Crystal & Symmetry & Case & lab value & Method & Result \\
\hline
Al$_{2}$B$_{2}$NP$_{3}$ & C2 & - & - & GGA-PBEsol & energy of formation -0.43 eV/atom \\
kesterite Cu$_{2}$Se$_{4}$SnZn & - & +1% biaxial strain in the (001) plane & unstrained Cu2Se4SnZn (tetragonal, I-4): a = 5.681 Å, density = 5.68 g/cm³ & r²SCAN & lattice constant a 5.756 Å; lattice constant c 11.24 Å; density 5.591 g/cm³; mean distance to the nearest neighbour 2.447 Å; shortest distance from Cu to its first shell of neighbours 2.418 Å; longest distance from Cu to its first shell of neighbours 2.424 Å \\